Computed values

Compound & Space group & Case & Method & Result \\
\hline
Rh1 Ru3 & #44 & (1 0 0) surface, 4.0 Å film & PBEsol & density of states within about 0.2 eV of the Fermi level 1.831 states/eV per atom \\
Bi1 Ga2 O6 Sb1 & #8 & - & MACE-MPA-0 (machine-learned potential) & formation energy -1.69 eV per atom \\